## FeB-type titanium monosilicide [Pnma], (100) facet, 12.9 Å film
GGA-PBE results
remark: doubtful: it includes the strain energy of another functional's geometry
surface energy: 2.38 J m-2

## D019 Ti3Sn [P63/mmc], (0001) facet, 9.4 Å film
SevenNet-l3i5 (machine-learned potential) results
surface energy: 1.10 J m-2

## α-quartz SiO2 [P3221], (0001) surface, 5.5 Å film
GGA-PBE results
remark: doubtful: it includes the strain energy of another functional's geometry
surface energy: 2.27 J m-2
experiment: SiO2 (quartz, P3121): mean surface energy = 0.78 J/m² (powder)

## RbAgHfTe3 [P21/m], (010) facet, 8.3 Å film
GGA-PBEsol results
surface energy: 0.33 J m-2

## Ga5PAs4 [R3m], (11-20) facet, 4.0 Å film
DFT-LDA results
remark: doubtful: it includes the strain energy of another functional's geometry
surface energy: 0.67 J m-2

## Ni2Cu5 [R-3m], (11-20) facet, 6.3 Å film
EAM (force field) results
surface energy: 2.48 J m-2

## HfTiO4 (hafnium titanate) [C2/m], (110) facet, 10.9 Å film
GGA-PBE results
remark: doubtful: it includes the strain energy of another functional's geometry
surface energy: 0.58 J m-2

## RuNiAl2 [P4/mmm], (110) facet, 8.4 Å film
RPBE results
remark: doubtful: it includes the strain energy of another functional's geometry
surface energy: 1.72 J m-2